r2SCAN with spin–orbit coupling predicts that Cs2Hg3Cl8 (C2/m) has a spin-splitting energy ΔE (VB) of 0.00 meV, a spin-splitting parameter α of the valence band of 0.00 eV Å, a spin splitting of the conduction band of 0.00 meV and a k-linear conduction-band spin-splitting coefficient of 0.00 eV Å.
r2SCAN with spin–orbit coupling gives Y2WO4(TeO3)2 (C2/c) a spin-splitting energy ΔE (VB) of 0.00 meV, a spin-splitting parameter α of the valence band of 0.00 eV Å, a spin splitting of the conduction band of 0.00 meV and a k-linear conduction-band spin-splitting coefficient of 0.00 eV Å.
r2SCAN with spin–orbit coupling gives C7H13InO2 (P-1) a spin-splitting energy ΔE (VB) of 0.00 meV, a spin-splitting parameter α of the valence band of 0.00 eV Å, a spin splitting of the conduction band of 0.00 meV and a k-linear conduction-band spin-splitting coefficient of 0.00 eV Å.
r2SCAN with spin–orbit coupling predicts that K<sub>2</sub>TiW<sub>3</sub>O<sub>12</sub> (potassium titanium tungsten oxide) (R-3m) has a spin-splitting energy ΔE (VB) of 0.00 meV, a spin-splitting parameter α of the valence band of 0.00 eV Å, a spin splitting of the conduction band of 0.00 meV and a k-linear conduction-band spin-splitting coefficient of 0.00 eV Å.
r2SCAN with spin–orbit coupling predicts that C<sub>3</sub>H<sub>9</sub>Cl<sub>3</sub>GaOP (Cc) has a spin-splitting energy ΔE (VB) of 0.00 meV and a spin splitting of the conduction band of 0.00 meV.
r2SCAN with spin–orbit coupling predicts that SrUO<sub>2</sub>(TeO<sub>3</sub>)<sub>2</sub> (C2/m) has a spin-splitting energy ΔE (VB) of 0.00 meV, a spin-splitting parameter α of the valence band of 0.00 eV Å, a spin splitting of the conduction band of 0.00 meV and a k-linear conduction-band spin-splitting coefficient of 0.00 eV Å.
r2SCAN with spin–orbit coupling gives monoclinic Rb<sub>2</sub>KScF<sub>6</sub> a spin-splitting energy ΔE (VB) of 0.00 meV, a spin-splitting parameter α of the valence band of 0.00 eV Å, a spin splitting of the conduction band of 0.00 meV and a k-linear conduction-band spin-splitting coefficient of 0.00 eV Å.
r2SCAN with spin–orbit coupling predicts that C12H12Br2CdN2 (C2/c) has a spin-splitting energy ΔE (VB) of 0.00 meV, a spin-splitting parameter α of the valence band of 0.00 eV Å, a spin splitting of the conduction band of 0.00 meV and a k-linear conduction-band spin-splitting coefficient of 0.00 eV Å.
r2SCAN with spin–orbit coupling predicts that HgGe<sub>2</sub>Br<sub>4</sub> (Cm) has a spin-splitting energy ΔE (VB) of 110 meV, a spin splitting of the conduction band of 62 meV and a k-linear conduction-band spin-splitting coefficient of 0.64 eV Å.
r2SCAN with spin–orbit coupling predicts that NaCSO3Cl3·H2O (P21/c) has a spin-splitting energy ΔE (VB) of 0.00 meV, a spin-splitting parameter α of the valence band of 0.00 eV Å, a spin splitting of the conduction band of 0.00 meV and a k-linear conduction-band spin-splitting coefficient of 0.00 eV Å.
r2SCAN with spin–orbit coupling gives K<sub>6</sub>PbI<sub>8</sub> (potassium lead iodide) (Fm-3m) a spin-splitting energy ΔE (VB) of 0.00 meV, a spin-splitting parameter α of the valence band of 0.00 eV Å, a spin splitting of the conduction band of 0.00 meV and a k-linear conduction-band spin-splitting coefficient of 0.00 eV Å.
r2SCAN with spin–orbit coupling predicts that Ba₄BiAsI₂ (#10) has a spin-splitting energy ΔE (VB) of 0.00 meV, a spin-splitting parameter α of the valence band of 0.00 eV Å, a spin splitting of the conduction band of 0.00 meV and a k-linear conduction-band spin-splitting coefficient of 0.00 eV Å.
r2SCAN with spin–orbit coupling gives CsSi<sub>3</sub>O<sub>6</sub>(OH) (P2<sub>1</sub>2<sub>1</sub>2<sub>1</sub>) a spin-splitting energy ΔE (VB) of 1 meV and a spin splitting of the conduction band of 0.00 meV.
r2SCAN with spin–orbit coupling predicts that Cs<sub>2</sub>CuVS<sub>4</sub> (cesium copper vanadium sulfide) (Fddd) has a spin-splitting energy ΔE (VB) of 0.00 meV, a spin-splitting parameter α of the valence band of 0.00 eV Å, a spin splitting of the conduction band of 0.00 meV and a k-linear conduction-band spin-splitting coefficient of 0.00 eV Å.
r2SCAN with spin–orbit coupling gives Ca3ReH7 (P63/mmc) a spin-splitting energy ΔE (VB) of 0.00 meV, a spin-splitting parameter α of the valence band of 0.00 eV Å, a spin splitting of the conduction band of 0.00 meV and a k-linear conduction-band spin-splitting coefficient of 0.00 eV Å.
r2SCAN with spin–orbit coupling predicts that Pt(PO<sub>4</sub>)(OH) (P-1) has a spin-splitting energy ΔE (VB) of 0.00 meV, a spin-splitting parameter α of the valence band of 0.00 eV Å, a spin splitting of the conduction band of 0.00 meV and a k-linear conduction-band spin-splitting coefficient of 0.00 eV Å.
r2SCAN with spin–orbit coupling predicts that ThCdAsN (R-3m) has a spin-splitting energy ΔE (VB) of 0.00 meV, a spin-splitting parameter α of the valence band of 0.00 eV Å, a spin splitting of the conduction band of 0.00 meV and a k-linear conduction-band spin-splitting coefficient of 0.00 eV Å.
r2SCAN with spin–orbit coupling predicts that LaInS2 (P63/mmc) has a spin-splitting energy ΔE (VB) of 0.00 meV, a spin-splitting parameter α of the valence band of 0.00 eV Å, a spin splitting of the conduction band of 0.00 meV and a k-linear conduction-band spin-splitting coefficient of 0.00 eV Å.
r2SCAN with spin–orbit coupling gives Na2LiCoF6 (I4/m) a spin-splitting energy ΔE (VB) of 0.00 meV, a spin-splitting parameter α of the valence band of 0.00 eV Å, a spin splitting of the conduction band of 0.00 meV and a k-linear conduction-band spin-splitting coefficient of 0.00 eV Å.
r2SCAN with spin–orbit coupling predicts that Cs<sub>2</sub>PbBe<sub>2</sub>Se<sub>4</sub> (cesium lead beryllium selenide) (C2/m) has a spin-splitting energy ΔE (VB) of 0.00 meV, a spin-splitting parameter α of the valence band of 0.00 eV Å, a spin splitting of the conduction band of 0.00 meV and a k-linear conduction-band spin-splitting coefficient of 0.00 eV Å.
r2SCAN with spin–orbit coupling gives K4SnSe4 (Pnma) a spin-splitting energy ΔE (VB) of 0.00 meV, a spin-splitting parameter α of the valence band of 0.00 eV Å, a spin splitting of the conduction band of 0.00 meV and a k-linear conduction-band spin-splitting coefficient of 0.00 eV Å.
r2SCAN with spin–orbit coupling gives C<sub>26</sub>H<sub>34</sub>Ag<sub>2</sub>N<sub>10</sub>O<sub>6</sub> (P-1) a spin-splitting energy ΔE (VB) of 0.00 meV, a spin-splitting parameter α of the valence band of 0.00 eV Å, a spin splitting of the conduction band of 0.00 meV and a k-linear conduction-band spin-splitting coefficient of 0.00 eV Å.
r2SCAN with spin–orbit coupling gives Pb3P2S8 (P213) a spin-splitting energy ΔE (VB) of 14 meV, a spin splitting of the conduction band of 33 meV and a k-linear conduction-band spin-splitting coefficient of 0.32 eV Å.
r2SCAN with spin–orbit coupling predicts that BaTcO4Br (C2/m) has a spin-splitting energy ΔE (VB) of 0.00 meV, a spin-splitting parameter α of the valence band of 0.00 eV Å, a spin splitting of the conduction band of 0.00 meV and a k-linear conduction-band spin-splitting coefficient of 0.00 eV Å.
r2SCAN with spin–orbit coupling gives Na2Zn2(C2O4)3·2H2O (P21/c) a spin-splitting energy ΔE (VB) of 0.00 meV, a spin-splitting parameter α of the valence band of 0.00 eV Å, a spin splitting of the conduction band of 0.00 meV and a k-linear conduction-band spin-splitting coefficient of 0.00 eV Å.
r2SCAN with spin–orbit coupling predicts that BaAl2Te2Se2 (Cccm) has a spin-splitting energy ΔE (VB) of 0.00 meV, a spin-splitting parameter α of the valence band of 0.00 eV Å, a spin splitting of the conduction band of 0.00 meV and a k-linear conduction-band spin-splitting coefficient of 0.00 eV Å.
r2SCAN with spin–orbit coupling gives LiTiF<sub>5</sub> (lithium titanium fluoride) (C2/c) a spin-splitting energy ΔE (VB) of 0.00 meV, a spin-splitting parameter α of the valence band of 0.00 eV Å, a spin splitting of the conduction band of 0.00 meV and a k-linear conduction-band spin-splitting coefficient of 0.00 eV Å.
r2SCAN with spin–orbit coupling gives K<sub>3</sub>Sc<sub>2</sub>InO<sub>6</sub> (potassium scandium indium oxide) (C2/m) a spin-splitting energy ΔE (VB) of 0.00 meV, a spin-splitting parameter α of the valence band of 0.00 eV Å, a spin splitting of the conduction band of 0.00 meV and a k-linear conduction-band spin-splitting coefficient of 0.00 eV Å.
r2SCAN with spin–orbit coupling predicts that Rb<sub>2</sub>ZnSeS (P2<sub>1</sub>/m) has a spin-splitting energy ΔE (VB) of 0.00 meV, a spin-splitting parameter α of the valence band of 0.00 eV Å, a spin splitting of the conduction band of 0.00 meV and a k-linear conduction-band spin-splitting coefficient of 0.00 eV Å.
r2SCAN with spin–orbit coupling predicts that La<sub>2</sub>Cd<sub>2</sub>SbPO<sub>2</sub> (P4mm) has a spin-splitting energy ΔE (VB) of 0.00 meV, a spin-splitting parameter α of the valence band of 0.11 eV Å, a spin splitting of the conduction band of 0.00 meV and a k-linear conduction-band spin-splitting coefficient of 0.12 eV Å.
r2SCAN with spin–orbit coupling gives Cs<sub>6</sub>Br<sub>2</sub>ClF<sub>3</sub> (C2/m) a spin-splitting energy ΔE (VB) of 0.00 meV, a spin-splitting parameter α of the valence band of 0.00 eV Å, a spin splitting of the conduction band of 0.00 meV and a k-linear conduction-band spin-splitting coefficient of 0.00 eV Å.
r2SCAN with spin–orbit coupling gives RaAgTeF (P4/nmm) a spin-splitting energy ΔE (VB) of 0.00 meV, a spin-splitting parameter α of the valence band of 0.00 eV Å, a spin splitting of the conduction band of 0.00 meV and a k-linear conduction-band spin-splitting coefficient of 0.00 eV Å.